Calculations on Si on In's site next to interstitial O in bixbyite In2O3 in Ia-3 (charge +2, spin 1/2, on the In site with 6 O at a mean 2.19 Å, about C1 symmetry, nucleus: In with 6 O at 2.11 to 2.21 Å, 4.47 Å from the atom with the most spin) with HSE06 yield a NQCC of ¹¹⁵In of 134 MHz, an EFG asymmetry parameter η of 0.75, a site spin magnetisation (Voronoi-cell integration) of 0.001 electrons, a PAW-sphere s spin population of the atom of -0.001 electrons and a d contribution to the site's PAW-sphere spin magnetisation of 0.001 electrons.

With PBEsol on HSE06 geometries, we obtain for Zn on the Ga site (Zn_Ga) in IGZO in P2/m (Ga and Zn ordered in rows, charge +1, spin 1, about Cs symmetry, nucleus: In with 6 O at 2.14 to 2.24 Å, 3.28 Å from the atom with the most spin, mean of 2 alike) a NQCC of ¹¹⁵In of 147 MHz and a site spin magnetisation (Voronoi-cell integration) of -0.001 electrons.